First-principles data

* Cu2MnAlSe4 (I-4): r2SCAN mean net atomic charge of Cu from Bader analysis 0.48 e, mean net atomic charge of Mn from Bader analysis 1.12 e, mean net atomic charge of Al from Bader analysis 2.20 e, mean net atomic charge of Se from Bader analysis -1.07 e
* SrRh3Ge2 (Imma): r2SCAN mean net atomic charge of Sr from Bader analysis 1.40 e, mean net atomic charge of Rh from Bader analysis -0.59 e, mean net atomic charge of Ge from Bader analysis 0.19 e
* wurtzite MgTe (P63mc): r2SCAN+rVV10 mean net atomic charge of Mg from Bader analysis 1.61 e, mean net atomic charge of Te from Bader analysis -1.61 e
* Mg2MnPt9 (P4/mmm): r2SCAN mean net atomic charge of Mg from Bader analysis 1.66 e, mean net atomic charge of Mn from Bader analysis 1.13 e, mean net atomic charge of Pt from Bader analysis -0.49 e